Task: estimate the r²SCAN+rVV10 result for the band of the umbrella of SiH3 bonded to Ge (one mode per cell) at the reacting site after the step SiH3CH3(g) → SiH3* + CH3* (at neighbouring atoms of two dimers in one row (bare Ge and bare Ge)) on Si (001) (2×1 phase, H-capped elsewhere) (2.4 nm² cell) (remark: the product may have lower forms).
Answer: band position (harmonic approximation) 858 cm-1 and harmonic wavenumber ν̃ of the deuterated analogue (D instead of H) 635 cm-1

Q: What does r²SCAN+rVV10 give for the band of the symmetric Si-C stretch of CH3 bonded to Si (mixed with the motion of the slab's own bonds; 4 modes per cell) on (101)-oriented α-cristobalite SiO2 with 2.4 O–TMS and 2.4 OH surface groups per 100 Å² (1.6 nm² cell) (remark: such values missed their lab check in r2SCAN+rVV10; one of several forms of this termination; less sure, as it couples to atoms that were held)?
A: The ω_harm (intensity-weighted mean) is 603 cm-1 and the harmonic wavenumber ν̃ of the deuterated analogue (D instead of H) is 547 cm-1.